Calculated properties

CaMn2Ga2C (#123) was studied in DFT (r2SCAN), where its formation energy per atom equals -0.3 eV per atom.
ScAsS (#129) was studied in r2SCAN+rVV10, where its formation energy per atom equals -1.6 eV per atom.
Ba4Ti2O7(O2) (Pmma) was studied in r2SCAN+rVV10, where its formation energy per atom equals -3.1 eV per atom.
BiAlWO6 (P21/c) was studied in DFT (r2SCAN), where its formation energy per atom equals -2.3 eV per atom.
Within DFT (r2SCAN), TlGa3As4 (I-42m) is found to have a formation energy per atom of -0.3 eV per atom.
Within r2SCAN+rVV10, NaGaSe2 (#33) is found to have a formation energy per atom of -1.0 eV per atom.
Within r2SCAN+rVV10, Tb6IrI10 (P-1) is found to have a formation energy per atom of -1.5 eV per atom.
MgNiInTaO6 (#146) was studied in DFT (r2SCAN), where its formation energy per atom equals -2.4 eV per atom.
Within HSEsol, NaCuMgTe2 (#156) is found to have a formation energy per atom of -0.8 eV per atom.
Al4Si2C5 (P1) was studied in DFT (r2SCAN), where its formation energy per atom equals -0.2 eV per atom.
Within DFT (r2SCAN), Mn2Au2OS3 (#156) is found to have a formation energy per atom of -0.7 eV per atom.
Ti2CdN (#194) was studied in DFT (r2SCAN), where its formation energy per atom equals -1.1 eV per atom.
Within DFT (r2SCAN), Mg9ScZr8N18 (C2/m) is found to have a formation energy per atom of -1.6 eV per atom.
Within r2SCAN+rVV10, Ca4Sb2Te (#122) is found to have a formation energy per atom of -1.4 eV per atom.
AgCu6O8 (#31) was studied in DFT (r2SCAN), where its formation energy per atom equals -0.6 eV per atom.
Na20CoMo9O40 (#82) was studied in r2SCAN+U, where its formation energy per atom equals -2.0 eV per atom.
Within DFT (r2SCAN), Ge2Nb2O7 (#4) is found to have a formation energy per atom of -2.2 eV per atom.
Hf3MoTe3O2F16 (C2) was studied in r2SCAN+D4, where its formation energy per atom equals -3.1 eV per atom.
Within DFT (r2SCAN), Ni5Al4Ge2 (#164) is found to have a formation energy per atom of -0.5 eV per atom.
Within DFT-PBEsol, NbGe2 (#180) is found to have a formation energy per atom of -0.4 eV per atom. Experimentally, it has a formation enthalpy of -0.301 eV/atom (298 K).
Within DFT (r2SCAN), Mg12Zn3TcTe16 (I-43m) is found to have a formation energy per atom of -0.8 eV per atom.
Within PBE0, Y7Bi3O10Cl10 (Pm) is found to have a formation energy per atom of -2.7 eV per atom.
Within r2SCAN+rVV10, Al4GeSb2Te (#121) is found to have a formation energy per atom of -0.2 eV per atom.
Ra3MgAu5 (#59) was studied in DFT (r2SCAN), where its formation energy per atom equals -0.7 eV per atom.
Hf2SnN4 (#227) was studied in DFT (r2SCAN), where its formation energy per atom equals -1.2 eV per atom.
Within r2SCAN+rVV10, CeBiOS2 (R-3m) is found to have a formation energy per atom of -1.9 eV per atom.
Al8CO4N4 (P1) was studied in DFT (r2SCAN), where its formation energy per atom equals -2.1 eV per atom.
Within DFT (r2SCAN), SrMgSi (#129) is found to have a formation energy per atom of -0.5 eV per atom.
Fe2O3 (#44) was studied in hybrid DFT (HSE06), where its formation energy per atom equals -1.7 eV per atom. Measurements on Fe2O3 (R-3c) find a formation enthalpy of -824.2 kJ/mol.
Ti3VC4 (#221) was studied in DFT (r2SCAN), where its formation energy per atom equals -0.9 eV per atom.
Within DFT (r2SCAN), Os2B3 (#194) is found to have a formation energy per atom of -0.2 eV per atom.
CaMg7O8 (#225) was studied in DFT (r2SCAN), where its formation energy per atom equals -2.9 eV per atom.